Calculations on CaAl2C2 (P-3m1) with PET-OMat-S+D3(BJ) (machine-learned potential) yield a C44 of 110.6 GPa, a νH of 0.165, a longitudinal wave speed cL in a polycrystal of 9.508 km s⁻¹, a S-wave velocity of the polycrystalline material of 6.024 km s⁻¹ and a θD^el of 844.6 K.
Calculations on Mg₃CdSe₄ (Cmmm) with GGA-PBEsol (remark: doubtful) yield a total (electronic + ionic) dielectric constant of 21.5.
Calculations on VSn₃S₅Se₃ (Pm) with r²SCAN+rVV10 yield an enthalpy of formation of -0.61 eV/atom.
Calculations on LiGePSe (R3m) with PET-OMat-S (machine-learned potential) yield a C44 of 11.59 GPa, a νH of 0.290, a longitudinal wave speed cL in a polycrystal of 4.188 km s⁻¹, a S-wave velocity of the polycrystalline material of 2.275 km s⁻¹ and a θD^el of 269.4 K.